Within r2SCAN+rVV10, chalcopyrite CuBSe₂ is found to have a bulk modulus B0 of 101 GPa.
Within r2SCAN, cubic Ni₇Ge (No. 225) is found to have a V/N of 10.8 A^3/atom.